Simulation summary

| compound | space group | method | average volume per atom [Å³ per atom] |
|---|---|---|---|
| MoTa | Cmmm, No. 65 | EAM (force field) | 16.6 |